Simulation summary

Within rVV10, TiPt₂S₃Se₃ in P3m1, #156 (remark: without LO-TO splitting) is found to have a highest zone-center phonon frequency of 313 cm⁻¹.
Within HSE06 hybrid DFT, V₃As in Pm3̄n, #223 (lattice parameters set to V₃P values) (remark: without LO-TO splitting) is found to have a highest zone-center phonon frequency of 343 cm⁻¹.